r²SCAN+rVV10 run on orthorhombic NiSi(011) on top of cubic CuCl(110) (remark: this method failed a lab check: work of separation) finished: ideal work of separation = 1.31 J m-2